First-principles data

yttrium monocarbide (YC) (I4_1/amd, #141); DFT (r2SCAN); formation energy -0.4 eV per atom
La2MgO4 (Cmce, #64); DFT (r2SCAN); formation energy -3.4 eV per atom
NbNOF6 (P-1, #2); r²SCAN+rVV10; formation energy -2.5 eV per atom
RuOs3B4 (P-6m2, #187); hybrid DFT (HSE06); formation energy -0.4 eV per atom
Ba3Hf2O7 (I4/mmm, #139); DFT (r2SCAN); formation energy -3.5 eV per atom
chalcopyrite silver gallium sulfide (I-42d, #122); r²SCANh; formation energy -0.7 eV per atom; vs experiment: formation enthalpy -302.8 kJ/mol (298 K, EMF)
cristobalite-type boron arsenate (I-4, #82); DFT (r2SCAN); formation energy -1.8 eV per atom
Ba2CuMoO6 (Cmc21); r²SCAN+U; formation energy -2.4 eV per atom
Tl2LuSc5Te10 (Pm, #6); hybrid DFT (HSE06); formation energy -1.3 eV per atom
TiTaC2 (R-3m, #166); DFT (r2SCAN); formation energy -0.9 eV per atom
MgTi4S7 (P-3m1, #164); r²SCAN+rVV10; formation energy -1.5 eV per atom
NiPtS2 (I4122); DFT (r2SCAN); formation energy -0.5 eV per atom
AuScS2 (R-3m, #166); r²SCANh; formation energy -1.4 eV per atom
Rb2AgInSb2 (Ibam); r²SCAN+rVV10; formation energy -0.4 eV per atom
ZrNF (P21/c); DFT (r2SCAN); formation energy -2.8 eV per atom
LaIr3B2 (P6/mmm); revTPSS; formation energy -0.6 eV per atom
TiGa3 (I4/mmm, #139); DFT (r2SCAN); formation energy -0.4 eV per atom
orthorhombic copper germanate; DFT (r2SCAN); formation energy -1.4 eV per atom
aluminum antimonate (AlSbO4) (Cmmm, #65); DFT (r2SCAN); formation energy -2.3 eV per atom
Nb2CSe2 (P-3m1, #164); r²SCAN+D4; formation energy -0.9 eV per atom
BaCr5S8 (C2/m, #12); DFT (r2SCAN); formation energy -1.2 eV per atom
Ba2SnBi2 (Immm, #71); r²SCAN+rVV10; formation energy -0.9 eV per atom
CaPr3Te4 (Pm-3m, #221); r²SCAN+rVV10; formation energy -1.7 eV per atom
BaFe2Se3 (Pmc2_1, #26); DFT (r2SCAN); formation energy -1.1 eV per atom
Zr2NiP2 (P6_3/mmc, #194); DFT (r2SCAN); formation energy -1.4 eV per atom
TiRu2O6 (P2_1/c, #14); DFT (r2SCAN); formation energy -1.9 eV per atom
Ti2Tc2C3 (C2/m); DFT (r2SCAN); formation energy -0.5 eV per atom
Nb3MoN4 (P-6m2, #187); DFT (r2SCAN); formation energy -1.1 eV per atom
Sc3ZnN (Pm-3m, #221); DFT (r2SCAN); formation energy -1.1 eV per atom
ScTiH3 (P4/nmm, #129); DFT (LDA); formation energy -0.7 eV per atom
CsK3O (Pnma, #62); DFT (r2SCAN); formation energy -0.7 eV per atom
AlSi4C4N (Cmc2_1, #36); DFT (r2SCAN); formation energy -0.6 eV per atom